Calculated properties

Sc$_{2}$PbTe$_{4}$ (space group C2/m, #12) was studied in r2SCAN+rVV10, where its density equals 5.87 g/cm^3, its energy above the lowest-energy combination of other phases equals 35 meV per atom and its cohesion energy equals 4.21 eV atom⁻¹. NdAsO$_{4}$ (space group I4$_{1}$/a, #88) was studied in r²SCAN, where its density equals 6.16 g/cm^3 and its energy above the lowest-energy combination of other phases equals -186 meV per atom. Within r2SCAN+U, Cd3Ni3(AsO4)4 (space group P21/c) is found to have a density of 5.30 g/cm^3 and an energy above the lowest-energy combination of other phases of 35 meV per atom. Within r²SCAN, NbSbO$_{5}$ (space group C2/c, #15) is found to have a density of 5.72 g/cm^3, an energy above the lowest-energy combination of other phases of 23 meV per atom and a cohesion energy of 5.47 eV atom⁻¹. Within r²SCAN, Ti$_{2}$C (space group R-3m, #166) is found to have a density of 4.52 g/cm^3, an energy above the lowest-energy combination of other phases of 20 meV per atom, a cohesion energy of 6.39 eV atom⁻¹ and a density of states at the Fermi level of 0.67 per eV per atom. ZnCoMg (space group P-4m2, #115) was studied in r²SCAN, where its density equals 5.65 g/cm^3, its energy above the lowest-energy combination of other phases equals 15 meV per atom, its cohesion energy equals 2.70 eV atom⁻¹ and its density of states at the Fermi level equals 0.51 per eV per atom. Within r²SCAN, ordered KTe$_{0.5}$S$_{1.5}$ (space group P2$_{1}$/c, #14) is found to have a density of 2.58 g/cm^3, an energy above the lowest-energy combination of other phases of -74 meV per atom and a cohesion energy of 3.03 eV atom⁻¹. Within r²SCAN, Zn$_{16}$Cu$_{7}$Zr$_{6}$ (space group Fm-3m, #225) is found to have a density of 7.84 g/cm^3, an energy above the lowest-energy combination of other phases of -6 meV per atom, a cohesion energy of 3.20 eV atom⁻¹ and a density of states at the Fermi level of 0.43 per eV per atom.